Calculated properties

Q: What does PBEsol give for K2N3Br in #127 (remark: doubtful)?
A: The hole effective mass (harmonic mean over directions) is 1.878 m0.

Task: estimate the PBEsol result for PbCd3SeS3 in #8 (remark: doubtful).
Answer: hole effective mass (harmonic mean over directions) 0.944 m0

Task: estimate the r²SCAN result for Ba4Y3BiO10 in #1 (remark: doubtful).
Answer: hole effective mass (harmonic mean over directions) 3.539 m0

Q: What does PBEsol give for rock salt sodium bromide in #225 (ε_[110] = +2%, uniaxial)?
A: The hole effective mass (harmonic mean over directions) is 1.005 m0, the total energy per atom referenced to zero strain is 0.603 meV atom⁻¹ and the σ_uniaxial (tensile > 0) is 0.527 GPa.